* HfZrO₄ (HZO) (space group Pc, #7), (Hᵢ–Al(Zr)) defect complex, polar orthorhombic phase, Hf and Zr in alternate (001) planes, charge -1, spin 1/2, about C1 symmetry, nucleus: Zr with 7 O at 2.09 to 2.48 Å, with the most spin: DFT-HSE06 (remark: hardly checked against measurements for such a metal; this charge is never the stable one; much of the isotropic part may be the PAW potential's error; the isotropic part is numerically unsure by about 3 MHz; the orbital term is left out, and may be large; the isotropic part lacks core polarization) principal ⁹¹Zr hyperfine value (smallest in size) 46.1 MHz, principal ⁹¹Zr hyperfine value (middle in size) 75.9 MHz, principal ⁹¹Zr hyperfine value (largest in size) 95.6 MHz
* monoclinic zirconium oxide, Se(O) defect, charge +3, spin 1/2, on the O site with 3 Zr at a mean 2.09 Å, about C1 symmetry, nucleus: Zr with 7 O at 2.03 to 2.30 Å and 1 Se at 3.54 Å, 3.54 Å from the atom with the most spin: DFT-HSE06 (remark: this charge is never the stable one; the isotropic part is numerically unsure by about 3 MHz; the isotropic part lacks core polarization) principal ⁹¹Zr hyperfine value (smallest in size) -2.86 MHz, principal ⁹¹Zr hyperfine value (middle in size) -3.36 MHz, principal ⁹¹Zr hyperfine value (largest in size) -7.26 MHz